post-perovskite CaPtO3(110) covered by fcc Ag(110)
functional: r2SCAN+rVV10
remark: this method failed a lab check: work of separation
work of separation (WoS): 2.01 J m⁻²

orthorhombic SiSe2(010) covered by hexagonal PtSb(10-10)
functional: r2SCAN+rVV10
remark: this method failed a lab check: work of separation
work of separation (WoS): 0.27 J m⁻²

Fm-3m SrSe(100) on P4/nmm SrHBr(001)
functional: r2SCAN+rVV10
work of separation (WoS): 0.52 J m⁻²
smallest cross-interface atomic separation: 3.06 Å
interface dipole potential: -0.52 eV

4H SiC(11-20) covered by AlB2-type YSi2(10-11)
functional: r2SCAN+rVV10
remark: this method failed a lab check: work of separation
work of separation (WoS): 2.09 J m⁻²

cubic Si(100) covered by skutterudite IrAs3(100)
functional: r2SCAN+rVV10
work of separation (WoS): 2.28 J m⁻²
smallest cross-interface atomic separation: 2.31 Å
interface dipole potential: 0.67 eV

Pm-3m YAg(100) on Fm-3m TaN(100)
functional: r2SCAN+rVV10
work of separation (WoS): 2.88 J m⁻²
smallest cross-interface atomic separation: 2.35 Å
work function of YAg minus that of TaN: 0.41 eV

rhombohedral RbErO2(0001) covered by hexagonal BN(0001)
functional: r2SCAN+rVV10
work of separation (WoS): 0.19 J m⁻²
smallest cross-interface atomic separation: 3.68 Å
interface dipole potential: 0.31 eV

Pd(111) on MoC(10−11) (tungsten carbide structure)
functional: r2SCAN+rVV10
interfacial cleavage energy: 4.10 J m⁻²
work of adhesion (capped at twice the metal surface energy): 3.78 J m⁻²
contact angle θ: 0 degrees
interface spacing: 2.12 Å

hexagonal SrTa4O11(11-20) covered by rhombohedral Ti8C5(0001)
functional: r2SCAN+rVV10
remark: this method failed a lab check: work of separation
work of separation (WoS): 2.74 J m⁻²

rhombohedral BiFeO3(11-20) covered by fcc Rh(110)
functional: r2SCAN+rVV10
remark: this method failed a lab check: work of separation
work of separation (WoS): 2.24 J m⁻²

TiSi2(010) (Fddd) covered by tetragonal Nb3B2(110)
functional: r2SCAN+rVV10
work of separation (WoS): 3.82 J m⁻²
smallest cross-interface atomic separation: 2.01 Å
work function of Nb3B2 minus that of TiSi2: -0.60 eV

Au(001) on WSi2(001) (molybdenum disilicide structure)
functional: r2SCAN+rVV10
interfacial cleavage energy: 2.86 J m⁻²
work of adhesion (capped at twice the metal surface energy): 2.79 J m⁻²
contact angle θ: 0 degrees
interface spacing: 1.91 Å

orthorhombic SiSe2(110) covered by monoclinic ScTaO4(010)
functional: r2SCAN+rVV10
work of separation (WoS): 0.21 J m⁻²
smallest cross-interface atomic separation: 2.87 Å
interface dipole potential: 0.68 eV

Cu(111) in contact with CoSi(001)
functional: r2SCAN+rVV10
interfacial cleavage energy: 3.35 J m⁻²
work of adhesion (capped at twice the metal surface energy): 3.35 J m⁻²
contact angle θ: 36 degrees
interface spacing: 1.86 Å

R-3m Pt3Te4(0001) on Pnma SrZnO2(001)
functional: r2SCAN+rVV10
remark: this method failed a lab check: work of separation
work of separation (WoS): 0.62 J m⁻²

hexagonal MoTe2(0001) covered by orthorhombic TiGe2(111)
functional: r2SCAN+rVV10
remark: this method failed a lab check: work of separation
work of separation (WoS): 0.39 J m⁻²